| crystal | case | functional | remark | desorption energy of the etch product [eV] |
|---|---|---|---|---|
| six-coordinate site of α-AlF<sub>3</sub>(01-12) | reaction Al(py)2* + 3 F* → Al vacancy + AlF3(py)2(g) (py = pyridine) at a top Al atom (originally bonded to 6 F), surface unit cell of 1.92 nm² | RPBE//r2SCAN+rVV10 | not checked against measurements; a state may be metastable | 2.52 |